Simulation summary

Task: estimate the r2SCAN result for Mo solute at the Σ7(321)[1̄11] STGB of fcc Ir (Ir substitutional site, 3.5 Å off the boundary plane, 1 solute/0.83 nm²) (remark: this method missed its lab check).
Answer: energy change on moving the solute from a substitutional site in bulk Ir to the segregation site 0.12 eV

Task: estimate the PBEsol result for S at the Ir(111)/TaN(0001) coincidence interface with Ta-terminated WC-type TaN (Γ = 1/1.02 atoms/nm², 16:13 interface supercell, twisted by 13.9°, TaN lattice strained 2.7% and 2.7%) (remark: not checked against measurements; an idealized interface, with no sites tried inside the TaN).
Answer: ΔE_seg for the most stable segregation site, bulk Ir substitutional reference (negative = attractive) -1.23 eV